DFT results

Ca₂Pd₂Ge (Fdd2), at the r2SCAN equilibrium geometry, lattice constants ordered c < a < b | HSE06 + Boltzmann transport with a constant relaxation time (remark: the same calculation in r2SCAN missed its lab check on Hall coefficients for a constant mean free path; the mean Hall coefficient's sign depends on the scattering that is assumed; so anisotropic that a polycrystal's value can lie far from the mean) | ordinary low-field Hall coefficient R_H for B ∥ a at 295 K (negative for electrons) 3.32 ×10⁻¹⁰ m³/C | weak-field ordinary Hall coefficient at 295 K with the magnetic field along the b axis -33.9 ×10⁻¹⁰ m³/C | low-field ordinary Hall coeff. (295 K, B ∥ c, n-type negative) 38.5 ×10⁻¹⁰ m³/C | directional mean of the ordinary Hall coefficient for ω_cτ ≪ 1 at 295 K (R_H < 0 for electrons) 2.63 ×10⁻¹⁰ m³/C